Calculated properties

According to PBEsol, the (110) facet of tetragonal ordered CdS0.5Se0.5 [P4/mmm, No. 123] (5.5-Å-thick slab) has an ionization energy of 5.29 eV.